Simulation summary

* Li₃Mg₂MoO₆ (lithium magnesium molybdenum oxide) (No. 12): r2SCAN+U calculated band gap 1.54 eV
* LiGeS (P-3m1): HSE06 calculated band gap 0.41 eV
* Rb₃K₃HgF₈ (rubidium potassium mercury fluoride) (No. 166): HSE06 calculated band gap 5.19 eV
* Cs₂LuF₅ (cesium lutetium fluoride) (No. 12): HSE06 calculated band gap 8.65 eV
* Ca₃IrO₆ (calcium iridium oxide) (No. 148): HSE06 calculated band gap 2.25 eV
* Li₄AlCr₃O₈ (lithium aluminum chromium oxide) (No. 10): HSE06 calculated band gap 5.16 eV
* Sr₂Ca₂Bi₂O (strontium calcium bismuth oxide) (No. 139): r2SCAN+rVV10 calculated band gap 1.10 eV
* Ge₂Li₄MgS₇ (No. 9): HSE06 calculated band gap 3.84 eV [observed: Ge2Li4MgS7 (monoclinic): band gap 4.12 eV]
* ZrTi₂Co₂ intermetallic (No. 36): r²SCAN calculated band gap 0.00 eV
* Ca₃F₂Nb₄O₁₂ (No. 166): HSE06 calculated band gap 4.21 eV
* AgCdBr₄ (silver cadmium bromide) (No. 10): HSE06 calculated band gap 0.93 eV
* Ba₂NiRhSn₄ intermetallic (No. 38): r²SCAN calculated band gap 0.00 eV
* HfP2Se6 (Fdd2): HSE06 calculated band gap 2.57 eV
* La2AgP2O (C2/m): HSE06 calculated band gap 0.57 eV
* Ag₄Au₄Te (silver gold telluride) (No. 139): r²SCAN calculated band gap 0.00 eV
* AsBaSe₂ (No. 5): HSE06 calculated band gap 1.93 eV